{"compound": "Os2PuSi2", "space_group": "I4/mmm", "method": "DFT (r2SCAN)", "remark": "doubtful: it includes the strain energy of another functional's geometry", "heat of formation [eV/atom]": -0.70}
{"compound": "Al3Pt2", "space_group": "P-3m1", "system": "Sc_Pt, on 1 of 18 sublattice sites", "method": "hybrid DFT (HSE06)", "remark": "doubtful: it includes the strain energy of another functional's geometry", "substitutional energy [eV]": 3.97}
{"compound": "LaCuO3", "space_group": "R-3c", "system": "Te substituting for Cu, 1 in 8", "method": "SG4", "remark": "doubtful: it includes the strain energy of another functional's geometry", "substitutional energy [eV]": -2.65}
{"compound": "titanium monosilicide", "space_group": "Cmmm", "method": "DFT (PBEsol)", "electronic density of states near the Fermi level (within about 0.2 eV) [states/eV per atom]": 0.538, "avg. Fermi velocity vF [10⁵ m/s]": 4.352}
{"compound": "LiCd2GaS4", "space_group": "I-42m", "system": "neutral Cd vacancy, 32-atom cell", "method": "GAM", "net spin magnetic moment per cell [μB]": 2, "maximum site-projected spin moment [μB]": 0.291}
{"compound": "(001)-oriented NiPt8 surface", "space_group": "I4/mmm", "system": "3.9-Å-thick slab", "method": "DFT (r2SCAN)", "net spin moment [Bohr magnetons per atom]": 0.32}
{"compound": "6R-TaS2", "space_group": "R3m", "system": "Pb substituting for Ta (site 2 of 2), 1 in 8", "method": "OFR2", "remark": "doubtful: it includes the strain energy of another functional's geometry", "substitutional energy [eV]": 4.80}
{"compound": "(001)-oriented IrZr surface", "space_group": "Cmcm", "system": "8.6-Å-thick slab", "method": "PET-MAD-S 1.6 (machine-learned potential)", "specific surface energy [J/m^2]": 2.22}
{"compound": "In3AlSb4", "space_group": "Amm2", "system": "neutral Al-on-In antisite (site 2 of 2), 32-atom cell", "method": "r2SCAN+D3(BJ)-ATM", "calculated widest band gap in the vicinity of the Fermi level [eV]": 0.568, "calculated energy gap between occupied and unoccupied states [eV]": 0.568}
{"compound": "Ga2S2Te", "space_group": "I41md", "system": "P substituting for Ga, 1 in 12", "method": "MACE-MPA-0 (machine-learned potential)", "substitutional energy [eV]": 2.28}
{"compound": "(11-20)-oriented AlInLa surface", "space_group": "P-6m2", "system": "4.8-Å-thick slab", "method": "DFT (PBEsol)", "electronic density of states near the Fermi level (within about 0.2 eV) [states/eV per atom]": 1.264}
{"compound": "(100)-oriented alpha-tellurium dioxide surface", "space_group": "P4_12_12", "system": "7.3-Å-thick slab", "method": "DFT (PBEsol)", "electron affinity χ [eV]": 2.89}
{"compound": "CaBaSb", "space_group": "P4/nmm", "method": "vdW-DF2", "electronic density of states near the Fermi level (within about 0.2 eV) [states/eV per atom]": 1.776}
{"compound": "γ-silicon nitride", "space_group": "Fd-3m", "system": "Sb_Si (4-fold site), 16.7% Sb substitution", "method": "DFT (r2SCAN)", "cell parameter a [angstrom]": 8.023, "average distance from the dopant site to its 4 nearest neighbors [angstrom]": 2.004, "relative change in mean atomic volume [%]": 11.76}
{"compound": "Ga2Al4P3As3", "space_group": "Pmm2", "system": "neutral Ga-on-Al antisite (site 1 of 4), 24-atom cell", "method": "SG4", "calculated widest band gap in the vicinity of the Fermi level [eV]": 1.140, "calculated energy gap between occupied and unoccupied states [eV]": 1.140}
{"compound": "W2Mo", "space_group": "I4/mmm", "system": "(101) surface, 11.9 Å film", "method": "DFT (PBEsol)", "specific surface energy [J/m^2]": 3.94}
{"compound": "Pb6MgS7", "space_group": "C2/m", "method": "DFT (PBEsol)", "electron effective mass m* [m_e]": 0.19}
{"compound": "(001)-oriented In5NiPd6 surface", "space_group": "Immm", "system": "12.9-Å-thick slab", "method": "DFT-LDA", "electronic density of states near the Fermi level (within about 0.2 eV) [states/eV per atom]": 0.480}
{"compound": "PtVHf2", "space_group": "P4/mmm", "method": "vdW-DF2", "electronic density of states near the Fermi level (within about 0.2 eV) [states/eV per atom]": 0.998, "avg. Fermi velocity vF [10⁵ m/s]": 3.597}
{"compound": "Ag4Au", "system": "(001) film, ~10 Å slab cut parallel to the {100} planes of the cubic parent structure", "method": "hybrid DFT (HSE06)", "electronic density of states near the Fermi level (within about 0.2 eV) [states/eV per atom]": 0.225}
{"compound": "KP2BiSe6", "space_group": "P21", "system": "neutral Se-on-Bi antisite, 40-atom cell", "method": "DFT (PBEsol)", "calculated widest band gap in the vicinity of the Fermi level [eV]": 1.365, "calculated energy gap between occupied and unoccupied states [eV]": 0.000}
{"compound": "ZrTi3Fe2As3", "space_group": "Amm2", "method": "hybrid DFT (HSE06)", "remark": "doubtful", "heat of formation [eV/atom]": -0.80}
{"compound": "(10-10)-oriented Al3IrCa3Si2 surface", "space_group": "P-62m", "system": "17.8-Å-thick slab", "method": "rev-vdW-DF2", "remark": "doubtful: it includes the strain energy of another functional's geometry", "specific surface energy [J/m^2]": 1.19}
{"compound": "Co4RuSi5", "space_group": "P4/mmm", "system": "Cu_Co (next to 5 Co, 1 Ru and 8 Si), on 1 of 16 sublattice sites", "method": "DFT (PBEsol)", "remark": "doubtful", "net spin magnetic moment per cell [μB]": 2.225}